Compound & Case & Method & Minimum Ni–Mo separation [angstrom] & Bader charge of the Ni solute [e] & Solute-induced expansion normal to the boundary (relative to the clean boundary) [angstrom] \\
\hline
Ni-decorated Σ3 (111)[1$\bar{1}$0] STGB of BCC Mo & on Mo sites, solute coverage 5.82 atoms/nm² & r2SCAN & 2.32 & -0.75 & -0.38 \\